DFT results

crystal	case	method	remark	XPS chemical shift of P 2p3/2 vs. P bonded to 3 H in PH$_3$(g) (adsorbate-free surface work function added) [eV]
(111) surface of iridium with 25% of its fcc hollows occupied by oxygen in a 2×2 superstructure	P atom (bonded to 3 H, and to Ir of the surface) of intact adsorbed PH3, 0.98 nm⁻² coverage	PBEsol ΔSCF on r2SCAN+rVV10 geometries	not checked against measurements; at best metastable, as a reacted form is lower	-0.69